First-principles data

compound, case, method, remark, activation barrier (from the adsorbed state) [eV], transition-state energy (relative to the separated reactants) [eV], "overall barrier (largest rise from any state to a later one, desorption included) [eV]"
single-silanol-terminated (101) surface of α-cristobalite SiO2 with a hydroxyl density of 4.9 nm⁻², "etch step (*NH)Si(CH3)3 + HF(g) → *NH2 + SiF(CH3)3(g) (HF breaking the last Si-N back bond), periodic slab with a lateral area of 1.63 nm²", HSE06-D3(BJ)//r2SCAN+rVV10 with a ωB97M-V cluster correction, r2SCAN+rVV10 missed its lab check on barriers; a higher saddle may lie on the way; the saddle covers only a later part of the step, 0.48, -0.22, 0.55